Calculated properties

Formula, Space group, Theory, Result
Ni2Y2O5, P-1, r2SCAN+U, volume 12.3 Å^3/atom
CoAsO4, I4_1md, r2SCAN+U, net magnetic moment μ 0.00 μB per atom
Sn2MoNb, Pmma, r2SCAN, formation enthalpy -0.03 eV atom⁻¹
ZnCu4S3, C2, r2SCANh, net magnetic moment μ 0.00 μB per atom